Calculated properties

| formula | symmetry | functional | bulk modulus [GPa] |
|---|---|---|---|
| Ag2PdP2O7 | C2/c | r2SCAN | 64 |